DFT results

SOGGA run on GaGeSb in No. 166, neutral H interstitial (H(i)), vs. pure elements, 24 atoms/cell (remark: doubtful: it includes the strain energy of another functional's geometry) finished: formation enthalpy = 0.88 eV
rVV10 run on TaWSSe3 in P-6m2, neutral Se vacancy (site 3 of 3), 36-atom cell, from the pure elements finished: formation enthalpy = 3.09 eV
optB88-vdW run on RuPtO4 in P21/c, neutral N interstitial, 24-atom cell, from the pure elements (remark: doubtful: it includes the strain energy of another functional's geometry) finished: formation enthalpy = 3.13 eV
PET-MAD-S 1.6 (machine-learned potential) run on TeSe2, neutral Se vacancy (VSe) in a sheet, selenium-rich, 36 atoms/cell finished: formation enthalpy = 0.80 eV
DFT (LDA) run on GeSi3C3Sn in No. 6, neutral Sn-on-Ge antisite (SnGe), vs. pure elements, 32 atoms/cell (remark: doubtful: it includes the strain energy of another functional's geometry) finished: formation enthalpy = 1.49 eV
hybrid DFT (HSE06) run on Ta2V3W intermetallic in No. 166, neutral Ta vacancy (Vac(Ta)), vs. pure elements, 24 atoms/cell (remark: doubtful: it includes the strain energy of another functional's geometry) finished: formation enthalpy = 7.85 eV
MACE-MPA-0+D3(BJ) (machine-learned potential) run on LaZr2NbO8 (lanthanum zirconium niobium oxide) in No. 5, neutral O vacancy (VO) (3-fold site), vs. pure elements, 24 atoms/cell finished: formation enthalpy = 4.91 eV
DFT (r2SCAN) run on ordered InP0.25As0.5Sb0.25 in No. 111, neutral In-on-P antisite (InP), vs. pure elements, 32 atoms/cell finished: formation enthalpy = 2.00 eV
hybrid DFT (HSE06) run on CaMnRhP2 (calcium manganese rhodium phosphide) in No. 119, neutral Rh vacancy (VRh), vs. pure elements, 25 atoms/cell (remark: doubtful: it includes the strain energy of another functional's geometry) finished: formation enthalpy = 2.34 eV
BEEF-vdW run on TaCuGe (tantalum copper germanide) in No. 62, neutral Ta vacancy (VTa), vs. pure elements, 24 atoms/cell (remark: doubtful: it includes the strain energy of another functional's geometry) finished: formation enthalpy = 1.28 eV
r2SCAN+rVV10 run on Ag2IrF6 (silver iridium fluoride) in No. 162, neutral Ag vacancy (VAg), vs. pure elements, 27 atoms/cell (remark: doubtful: it includes the strain energy of another functional's geometry) finished: formation enthalpy = 0.34 eV
PET-MAD-S 1.6 (machine-learned potential) run on Hf3ZrC3N in No. 8, neutral N vacancy (VN) (next to 3 Hf and 3 Zr), vs. pure elements, 48 atoms/cell finished: formation enthalpy = 3.59 eV
rev-vdW-DF2 run on Cd7ZnSe8 in Cm, neutral Se vacancy (site 8 of 8), 32-atom cell, from the pure elements (remark: doubtful: it includes the strain energy of another functional's geometry) finished: formation enthalpy = 2.25 eV
DFT (r2SCAN) run on KH2N in No. 18, neutral N vacancy (VN), vs. pure elements, 32 atoms/cell finished: formation enthalpy = 2.82 eV
DFT (r2SCAN) run on Sr3ZrAl2O9 (strontium zirconium aluminum oxide) in No. 164, neutral Al vacancy (VAl), vs. pure elements, 45 atoms/cell finished: formation enthalpy = 14.68 eV
DFT-PBEsol run on Pt2Pd7 intermetallic in No. 162, neutral Pd vacancy (VPd) (next to 10 Pd and 2 Pt), palladium-rich, 27 atoms/cell finished: formation enthalpy = 1.39 eV
SevenNet-l3i5 (machine-learned potential) run on Pd5Te in Cmmm, neutral O interstitial, 36-atom cell, Pd-rich finished: formation enthalpy = 0.30 eV
rVV10 run on SnPt3SSe7 in No. 156, neutral Pt vacancy (VPt) (site 3 of 3), vs. pure elements, 48 atoms/cell finished: formation enthalpy = 2.92 eV
DFT-PBEsol run on ordered Ba0.25Ca0.75Al2 in No. 156, neutral Ca-on-Al antisite (CaAl) (site 2 of 4), vs. pure elements, 36 atoms/cell finished: formation enthalpy = 0.81 eV
DFT-PBEsol run on BaZnCl4 (barium zinc chloride) in No. 60, neutral Ba vacancy (VBa), vs. pure elements, 24 atoms/cell finished: formation enthalpy = 10.14 eV
DFT-PBEsol run on Sr2PtPd3 intermetallic in No. 166, neutral Pt vacancy (VPt), vs. pure elements, 24 atoms/cell finished: formation enthalpy = 2.28 eV
PET-MAD-S 1.6 (machine-learned potential) run on ordered HfS0.6SeTe0.4 in No. 156, neutral Se-on-S antisite (SeS) (site 3 of 3), vs. pure elements, 45 atoms/cell (remark: doubtful: it includes the strain energy of another functional's geometry) finished: formation enthalpy = 0.43 eV
optPBE-vdW run on ScHf4N4 in I4/m, neutral Sc vacancy, 36-atom cell, from the pure elements (remark: doubtful: it includes the strain energy of another functional's geometry) finished: formation enthalpy = 2.43 eV
PET-MAD-S 1.6 (machine-learned potential) run on SrLaGa2 intermetallic in No. 2, neutral Sr interstitial (Sr(i)), vs. pure elements, 32 atoms/cell finished: formation enthalpy = 2.19 eV